(0 0 1)-oriented La2Au4Ag3 surface [Fmmm, No. 69], 7.2 Å film / r2SCAN / mean nearest-neighbour (NN) spacing: 2.913 Å / distance between the top and bottom atomic planes of the slab: 4.876 Å / shortest interatomic distance: 2.750 Å